Calculated properties

Task: estimate the HSE06 result for the (11-20) surface of Zn2In2O5 (R3m) (5.2 Å film).
Answer: CBM depth below vacuum 4.0 eV

Q: What does PBEsol give for PdTi4 (I4/mmm, No. 139)?
A: The electronic density of states near the Fermi level (within about 0.2 eV) is 1.363 states/eV per atom.

Q: What does PBEsol give for AuCa5Si2 (Fmmm, No. 69) (remark: doubtful: the average over energy may be far from the value at the Fermi level itself, and can even change the other way)?
A: The electronic density of states near the Fermi level (within about 0.4 eV) is 0.586 states/eV per atom.

Q: What does r²SCAN give for a neutral Ta vacancy in TaRu3 (C2/m) (32-atom cell)?
A: The electronic density of states near the Fermi level (within about 0.4 eV) is 1.085 states/eV per atom.

Task: estimate the r²SCAN result for Mn substituting for Al in Pt2CuAl (P4/mmm) (1 in 8).
Answer: electronic density of states near the Fermi level (within about 0.4 eV) 0.224 states/eV per atom, spin polarisation near the Fermi level 5.20 %, net spin magnetic moment per cell 4.675 μB and largest atomic spin magnetic moment 4.172 μB

Q: What does AM05 give for YMgGe (I4/mmm, No. 139)?
A: The single-crystal elastic constant C33 is 159.6 GPa, the single-crystal elastic constant C44 is 45.58 GPa, the isotropic Poisson ratio (VRH) is 0.194, the polycrystalline P-wave velocity is 5.494 km/s, the polycrystalline shear wave velocity is 3.384 km/s and the Debye characteristic temperature from elastic data is 397.3 K.

Q: What does LDA (VWN) give for CoTeI (P2_1/m, No. 11)?
A: The calculated E_g^dir is 0.421 eV.

Q: What does SevenNet-0 (machine-learned potential) give for Pb3AgLa5 (P6_3/mcm, No. 193)?
A: The bulk modulus K is 44 GPa.

Q: What does BEEF-vdW give for a Sb_Si center (site 1 of 2) in AgLaCaSi3 (Fmmm, No. 69) (substitution level 1/12)?
A: The electronic density of states near the Fermi level (within about 0.4 eV) is 0.399 states/eV per atom.

Q: What does SevenNet-l3i5 (machine-learned potential) give for Mn2PtCu (F222) (remark: not the ground state)?
A: The volume is 14 A^3/atom.

Q: What does PBEsol give for Au substituting for Rh in RhCoCuAl3 (C2) (1 in 4)?
A: The electronic density of states near the Fermi level (within about 0.4 eV) is 0.437 states/eV per atom.

Q: What does r²SCAN give for a Pb_Sn center in SnZrHf (P4/nmm, No. 129) (substitution level 1/8)?
A: The electronic density of states near the Fermi level (within about 0.4 eV) is 0.747 states/eV per atom.